[r2SCAN+rVV10] tetragonal TaNbSe (P4/nmm, No. 129), species: Cu: energy released on reaction with solid Cu = 0 eV per Cu atom, first-step copper uptake by weight of starting material = 0.0 %
[DFT (r2SCAN)] orthorhombic V₃C₂ (Cmcm, No. 63), species: Cu Si: energy released on reaction with solid Cu = 0 eV per Cu atom, first-step copper uptake by weight of starting material = 0.0 %, negative of the energy of reaction with solid silicon = 1.24 eV per Si atom, first-step silicon uptake by weight of starting material = 5.3 %
[DFT (r2SCAN)] cubic PaTc₃C (Pm3̄m, No. 221), species: Cu Si: energy released on reaction with solid Cu = 0 eV per Cu atom, first-step copper uptake by weight of starting material = 0.0 %, negative of the energy of reaction with solid silicon = 1.20 eV per Si atom, first-step silicon uptake by weight of starting material = 6.0 %
[DFT (r2SCAN)] hexagonal Hf₃Os₃BeSi₂ (P6̄2m, No. 189), species: Cu: energy released on reaction with solid Cu = 0 eV per Cu atom, first-step copper uptake by weight of starting material = 0.0 %